Within DFT (LDA), the layered hexagonal polymorph of AlN (kept unbuckled) containing 8.33% beryllium in its cation sublattice and 8.33% oxygen in its anion sublattice (stress-free, one quasi-random Al44Be4N44O4 cell) (remark: the same calculation in HSE06 missed its lab check) is found to have a calculated band gap (counting any defect levels) of 3.57 eV.
Within DFT (r2SCAN), Ba-doped, O-deficient tetragonal HfO2 (P42/nmc) with Ba on 3.12% of cation sites and compensating vacancies on 1.56% of O sites (clamped to the polar phase's (001) plane at -1% biaxial strain, in its own lowest orientation, one quasi-random Hf31BaO63 cell) (remark: not checked against measurements; the tetragonal cell is distorted, and is tetragonal only on average) is found to have a calculated band gap (counting any defect levels) of 4.74 eV.
Within hybrid DFT (HSE06), polar orthorhombic HfO2 (space group Pca2_1) with 3.12% of the cations replaced by Al and 3.12% by V (stress-free, one quasi-random Hf30AlVO64 cell) (remark: not checked against measurements) is found to have a calculated band gap (counting any defect levels) of 3.38 eV.
HfO2:Zr (P21/c monoclinic, Zr on 75% of cation sites) with the dopants filling neighbouring cation layers in turn, the layers normal to the b axis of the polar phase (stress-free, Zr24Hf8O64 cell) was studied in hybrid DFT (HSE06), where its calculated band gap (counting any defect levels) equals 5.37 eV.
Within DD-PBE0 on r2SCAN+rVV10 geometries, aluminum-doped TiO2 anatase (2 Al in place of titanium and 1 vacant oxygen site in 12 formula units) (lowest arrangement found, stress-free, space group C2/m) (remark: not checked against measurements) is found to have a calculated band gap of 4.32 eV.
an antiparallel bilayer of WS2 on MoS2 in AbA BaB stacking (sites lettered from the bottom, anions in capitals, strained to a common lattice) was studied in HSE06 on r2SCAN+rVV10 geometries (remark: not checked against measurements), where its calculated band gap equals 1.63 eV.
Within HSE06 on r2SCAN+rVV10 geometries, La-substituted Al0.75Sc0.25N in the rocksalt structure (La cation-site fraction 2.08%) (stress-free, one quasi-random Al35Sc12LaN48 cell) (remark: this method missed its lab check) is found to have a calculated band gap (counting any defect levels) of 2.56 eV.
Within DFT-PBEsol, anatase TiO2 with gallium replacing 3 of the titanium atoms and 1 gallium interstitial in every 12 formula units (lowest arrangement found, stress-free, space group P1) (remark: not checked against measurements) is found to have a calculated band gap of 2.41 eV.
Within r2SCAN+rVV10, Ce-alloyed polar Pca2₁ Hf0.5Zr0.5O2 with Ce on 6.25% of cation sites (clamped to the polar phase's (001) plane at 0% biaxial strain, in its own lowest orientation, one quasi-random Hf15Zr15Ce2O64 cell) (remark: not checked against measurements) is found to have a calculated band gap (counting any defect levels) of 2.38 eV.
Within hybrid DFT (HSE06), La-doped, O-deficient tetragonal Hf0.5Zr0.5O2 (P42/nmc) with La on 6.25% of cation sites and compensating vacancies on 1.56% of O sites (stress-free, one quasi-random Hf15Zr15La2O63 cell) (remark: not checked against measurements; the tetragonal cell is distorted, and is tetragonal only on average) is found to have a calculated band gap (counting any defect levels) of 5.50 eV.
Within hybrid DFT (HSE06), vacancy-compensated Yb-doped HfO2 (monoclinic, P21/c) with 12.5% Yb on cation sites and 3.12% vacancies on O sites (stress-free, one quasi-random Hf28Yb4O62 cell) (remark: not checked against measurements; 4f levels left out) is found to have a calculated band gap (counting any defect levels) of 5.27 eV.
SrTiO3 (perovskite, 4 f.u. cell, 1 Zn in place of Ti, 2 La in place of Sr) (lowest arrangement found, stress-free, space group P1) was studied in HSE06 on r2SCAN+rVV10 geometries (remark: not checked against measurements), where its calculated band gap equals 3.33 eV.
Within HSE06 on r2SCAN+rVV10 geometries, cation–anion codoped Pca2₁ Hf0.5Zr0.5O2 (Al on 3.12% of cation sites, F on 1.56% of anion sites) (stress-free, one quasi-random Zr16Hf15AlO63F cell, uniform polarization reversal through the tetragonal structure) is found to have a calculated band gap (at the transition state) of 5.90 eV.
Mg-substituted ZnO in the layered hexagonal phase, kept flat, with Mg at 50% cation-site occupancy (clamped to the wurtzite phase's (0001) plane at -1% biaxial strain, one quasi-random Zn24Mg24O48 cell) was studied in HSE06 on r2SCAN+rVV10 geometries (remark: this method missed its lab check), where its calculated band gap (counting any defect levels) equals 4.17 eV.
Within HSE06 on r2SCAN+rVV10 geometries, vacancy-compensated Mn-doped Hf0.5Zr0.5O2 (monoclinic, P21/c) with 3.12% Mn on cation sites and 1.56% vacancies on O sites (stress-free, one quasi-random Zr16Hf15MnO63 cell) (remark: not checked against measurements) is found to have a calculated band gap (counting any defect levels) of 3.87 eV.
Within HSE06 on r2SCAN+rVV10 geometries, a 5-layer stack of WSe2 in AbA BcB CaC AcA BaB stacking (sites lettered from the bottom, anions in capitals) (remark: not checked against measurements) is found to have a calculated band gap of 1.63 eV.